threefold vacancy beside Nb in HfO2 at Δμ(O) = −3 eV by VASP (PBEsol, Makov-Payne) (remark: Fermi level 2 eV below the conduction edge) -> energy cost of forming the defect 1.75 eV